{"formula": "orthorhombic FeRuAl4", "sg": "F222", "xc": "DFT (r2SCAN)", "modulus of elasticity in shear [GPa]": 95, "Young modulus [GPa]": 233}
{"formula": "Zr5Ti7O24", "sg": "Pc", "xc": "DFT (r2SCAN)", "modulus of elasticity in shear [GPa]": 70, "Young modulus [GPa]": 186}
{"formula": "rhombohedral K33OF31", "sg": "R3m", "xc": "r²SCAN+rVV10", "modulus of elasticity in shear [GPa]": 14, "Young modulus [GPa]": 38}
{"formula": "Ba5Bi2Te2", "sg": "R3", "xc": "r²SCAN+rVV10", "modulus of elasticity in shear [GPa]": 18, "Young modulus [GPa]": 44}
{"formula": "tetragonal CrPt2", "sg": "I4/mmm", "xc": "DFT (r2SCAN)", "modulus of elasticity in shear [GPa]": 109, "Young modulus [GPa]": 280}
{"formula": "tetragonal V3WRe5Al", "sg": "P4mm", "xc": "DFT (r2SCAN)", "modulus of elasticity in shear [GPa]": 137, "Young modulus [GPa]": 354}
{"formula": "tetragonal CaInGaO4", "sg": "P4122", "xc": "DFT (r2SCAN)", "modulus of elasticity in shear [GPa]": 72, "Young modulus [GPa]": 187}
{"formula": "LaCoAl", "sg": "Pnma", "xc": "DFT (r2SCAN)", "modulus of elasticity in shear [GPa]": 25, "Young modulus [GPa]": 64}